Computed values

Mo((CH3)3CN)2Cl2* → Mo((CH3)3CN)Cl2* + (CH3)3CN* on Mo(110) with 11.4 Si nm⁻² preadsorbed (1.75 nm² cell) was studied in RPBE//rev-vdW-DF2 (remark: the barrier may be too high, as the path starts above the reactants' lowest state; the surface itself rearranges; the clean surface was searched harder than the layer), where its energy of the transition state less that on the clean surface, both relative to the gas equals 2.83 eV.